Simulation summary

In on Al's site near the interface of Al2O3 on As-terminated In0.5Ga0.5As(001), 5.1 Å into the amorphous Al2O3 from interface 1, the upper As-terminated (001) face of In0.5Ga0.5As against Al2O3, at a site bonded to 5 O by HSE (remark: one site in one model; one charge is only metastable; the glass itself may hold the carrier; includes a wider rearrangement of the stack; not converged with the cell's size; this method missed its lab check) => 0/-1 trap level above the In0.5Ga0.5As valence band edge 1.21 eV, depth of the (0/-1) level below the In0.5Ga0.5As conduction band minimum -0.69 eV, ε(0/-1) − E_VBM, a-Al2O3 5.08 eV, energy from the 0/-1 transition level up to the amorphous Al2O3 CBM 0.36 eV, 0/-2 trap level above the In0.5Ga0.5As valence band edge 0.78 eV, depth of the (0/-2) level below the In0.5Ga0.5As conduction band minimum -0.26 eV